First-principles data

Formula & Space group & Case & Method & Remark & Result \\
\hline
parallel-plate capacitor of wurtzite-type AlN(0001) with both Pt(111) plates grounded & - & 8 cation planes thick, fcc Pt strained to fit the film, abrupt single-domain model, with 1/3 H added for each outermost cation at its top interface, polarized away from the top interface & PBEsol on r2SCAN+rVV10 geometries & not checked against measurements; an electrode reconstructed & out-of-plane electric field in the film (negative when opposite to the polarization) 0.5 MV/cm \\
monoclinic ZrO2 & P2_1/c, monoclinic & osmium atom occupying a zirconium lattice site, charge +3, spin 1/2, about C1 symmetry, nucleus: O with 1 Os at 1.84 Å and 2 Zr at 2.33 to 2.34 Å, 1.84 Å from the atom with the most spin & DD-PBE0 on HSE06 geometries & - & ¹⁷O A_iso -6.89 MHz; A_dip(¹⁷O) (A∥ = A_iso + 2A_dip) -18.2 MHz; ¹⁷O quadrupolar coupling constant CQ -5.91 MHz; spin density integrated over the atom's Voronoi cell 0.102 electrons \\